Calculated properties

formula; symmetry; system; method; remark; result
CuZr2Ge4; Cmcm; crystal structure from r2SCAN, cell edges c, a, b in order of increasing length; r²SCAN + spin-orbit coupling + Boltzmann transport with a constant mean free path; "the same calculation in r2SCAN missed its lab check; so anisotropic that a polycrystal's value can lie far from the mean"; "low-field ordinary Hall constant at 295 K for a field applied along the a direction (positive if hole-like) 11.5 ×10⁻¹⁰ m³/C; low-field ordinary Hall constant at 295 K for a field applied along the b direction (positive if hole-like) 2.74 ×10⁻¹⁰ m³/C; RH (ordinary, B → 0, B ∥ c, T = 295 K, negative if electron-like) 12.5 ×10⁻¹⁰ m³/C; ordinary Hall effect (OHE) coefficient averaged over orientations at 295 K (weak field, negative for electrons) 8.92 ×10⁻¹⁰ m³/C"
AlAgLi2; F-43m; r²SCAN geometry; LAK + Boltzmann transport with a constant relaxation time; the same calculation in r2SCAN missed its lab check on Hall coefficients for a constant mean free path; ordinary low-field Hall coefficient RH at 295 K (negative for electrons) 0.675 ×10⁻¹⁰ m³/C
β-brass (ZnCu); Pm-3m; r²SCAN geometry; HSE06 + Boltzmann transport with a constant relaxation time; the same calculation in r2SCAN missed its lab check on Hall coefficients for a constant mean free path; ordinary low-field Hall coefficient RH at 295 K (negative for electrons) 0.075 ×10⁻¹⁰ m³/C
D022 Pd3Nb; -; r²SCAN geometry; PBEsol + Boltzmann transport with a constant relaxation time; the same calculation in r2SCAN missed its lab check on Hall coefficients for a constant mean free path; "low-field ordinary Hall constant at 295 K for a field applied along the a direction (positive if hole-like) 2.29 ×10⁻¹⁰ m³/C; RH (ordinary, B → 0, B ∥ c, T = 295 K, negative if electron-like) 4.28 ×10⁻¹⁰ m³/C; ordinary Hall effect (OHE) coefficient averaged over orientations at 295 K (weak field, negative for electrons) 2.95 ×10⁻¹⁰ m³/C"
L12 MgAg3; Pm-3m; -; r²SCAN + Boltzmann transport with electron-phonon scattering; this method missed its lab check on Hall coefficients for a constant mean free path; "ordinary low-field Hall coefficient RH at 295 K (negative for electrons) -0.520 ×10⁻¹⁰ m³/C; 295 K carrier Hall mobility (phonon scattering only) 17 cm²/Vs"
Chevrel phase Mo6CaS8; -; r²SCAN geometry; r²SCAN + Boltzmann transport with a constant mean free path; this method missed its lab check; "low-field ordinary Hall constant at 295 K for a field applied along the a direction (positive if hole-like) 6.74 ×10⁻¹⁰ m³/C; RH (ordinary, B → 0, B ∥ c, T = 295 K, negative if electron-like) 4.82 ×10⁻¹⁰ m³/C; ordinary Hall effect (OHE) coefficient averaged over orientations at 295 K (weak field, negative for electrons) 6.10 ×10⁻¹⁰ m³/C"
B2 TlMg; Pm-3m; r²SCAN geometry; LAK + Boltzmann transport with a constant relaxation time; the same calculation in r2SCAN missed its lab check on Hall coefficients for a constant mean free path; ordinary low-field Hall coefficient RH at 295 K (negative for electrons) -0.569 ×10⁻¹⁰ m³/C
ScGe; Cmcm; r2SCAN structure, axes c < a < b; HSE06 + Boltzmann transport with a constant mean free path; "the same calculation in r2SCAN missed its lab check; so anisotropic that a polycrystal's value can lie far from the mean"; "low-field ordinary Hall constant at 295 K for a field applied along the a direction (positive if hole-like) -0.656 ×10⁻¹⁰ m³/C; low-field ordinary Hall constant at 295 K for a field applied along the b direction (positive if hole-like) 1.76 ×10⁻¹⁰ m³/C; RH (ordinary, B → 0, B ∥ c, T = 295 K, negative if electron-like) 6.71 ×10⁻¹⁰ m³/C; ordinary Hall effect (OHE) coefficient averaged over orientations at 295 K (weak field, negative for electrons) 2.60 ×10⁻¹⁰ m³/C"
WC-type zirconium monotelluride; -; -; RPBE + Boltzmann transport with electron-phonon scattering; "the same calculation in r2SCAN missed its lab check on Hall coefficients for a constant mean free path; may not be converged"; "low-field ordinary Hall constant at 295 K for a field applied along the a direction (positive if hole-like) 635 ×10⁻¹⁰ m³/C; RH (ordinary, B → 0, B ∥ c, T = 295 K, negative if electron-like) 134 ×10⁻¹⁰ m³/C; ordinary Hall effect (OHE) coefficient averaged over orientations at 295 K (weak field, negative for electrons) 468 ×10⁻¹⁰ m³/C; phonon-limited Hall mobility at 295 K from direction-averaged transport coefficients 1000 cm²/Vs"
In2Mg5; Ibam; crystal structure from r2SCAN, cell edges c, a, b in order of increasing length; PBEsol + Boltzmann transport with a constant mean free path; the same calculation in r2SCAN missed its lab check; "low-field ordinary Hall constant at 295 K for a field applied along the a direction (positive if hole-like) -1.51 ×10⁻¹⁰ m³/C; low-field ordinary Hall constant at 295 K for a field applied along the b direction (positive if hole-like) -0.390 ×10⁻¹⁰ m³/C; RH (ordinary, B → 0, B ∥ c, T = 295 K, negative if electron-like) 0.253 ×10⁻¹⁰ m³/C; ordinary Hall effect (OHE) coefficient averaged over orientations at 295 K (weak field, negative for electrons) -0.549 ×10⁻¹⁰ m³/C"
δ-Ga3Ni5; -; crystal structure from r2SCAN, cell edges c, a, b in order of increasing length; r²SCAN + Boltzmann transport with a constant mean free path; "this method missed its lab check; a component's sign depends on the scattering that is assumed"; "low-field ordinary Hall constant at 295 K for a field applied along the a direction (positive if hole-like) -2.39 ×10⁻¹⁰ m³/C; low-field ordinary Hall constant at 295 K for a field applied along the b direction (positive if hole-like) -3.37 ×10⁻¹⁰ m³/C; RH (ordinary, B → 0, B ∥ c, T = 295 K, negative if electron-like) -0.672 ×10⁻¹⁰ m³/C; ordinary Hall effect (OHE) coefficient averaged over orientations at 295 K (weak field, negative for electrons) -2.14 ×10⁻¹⁰ m³/C"
PdLaAs; P6_3/mmc; r²SCAN geometry; LAK + Boltzmann transport with a constant mean free path; "the same calculation in r2SCAN missed its lab check; its Fermi surface is small, so slight doping could change this greatly; the mean Hall coefficient's sign depends on the scattering that is assumed; so anisotropic that a polycrystal's value can lie far from the mean"; "low-field ordinary Hall constant at 295 K for a field applied along the a direction (positive if hole-like) 3.10 ×10⁻¹⁰ m³/C; RH (ordinary, B → 0, B ∥ c, T = 295 K, negative if electron-like) -12.1 ×10⁻¹⁰ m³/C; ordinary Hall effect (OHE) coefficient averaged over orientations at 295 K (weak field, negative for electrons) -1.97 ×10⁻¹⁰ m³/C"
Li2PdIn; F-43m; -; RPBE + Boltzmann transport with electron-phonon scattering; the same calculation in r2SCAN missed its lab check on Hall coefficients for a constant mean free path; "ordinary low-field Hall coefficient RH at 295 K (negative for electrons) 1.11 ×10⁻¹⁰ m³/C; 295 K carrier Hall mobility (phonon scattering only) 12 cm²/Vs"
CrP2; C2/m; r2SCAN structure, axes b < c < a; PBEsol + Boltzmann transport with a constant relaxation time; "the same calculation in r2SCAN missed its lab check on Hall coefficients for a constant mean free path; a component's sign depends on the scattering that is assumed; so anisotropic that a polycrystal's value can lie far from the mean"; ordinary Hall effect (OHE) coefficient averaged over orientations at 295 K (weak field, negative for electrons) -3.38 ×10⁻¹⁰ m³/C
In4IrSr; Pmma; crystal structure from r²SCAN, cell edges b, c, a in order of increasing length; LAK + Boltzmann transport with a constant mean free path; the same calculation in r2SCAN missed its lab check; "low-field ordinary Hall constant at 295 K for a field applied along the a direction (positive if hole-like) 8.35 ×10⁻¹⁰ m³/C; low-field ordinary Hall constant at 295 K for a field applied along the b direction (positive if hole-like) 5.30 ×10⁻¹⁰ m³/C; RH (ordinary, B → 0, B ∥ c, T = 295 K, negative if electron-like) 9.11 ×10⁻¹⁰ m³/C; ordinary Hall effect (OHE) coefficient averaged over orientations at 295 K (weak field, negative for electrons) 7.58 ×10⁻¹⁰ m³/C"
rock-salt YTe; Fm-3m; r2SCAN structure; r²SCAN + Boltzmann transport with a constant mean free path; "this method missed its lab check; without dispersion, so weakly bound layers or chains may lie too far apart; the lattice has imaginary phonons at 295 K in one or more functionals"; ordinary low-field Hall coefficient RH at 295 K (negative for electrons) -2.92 ×10⁻¹⁰ m³/C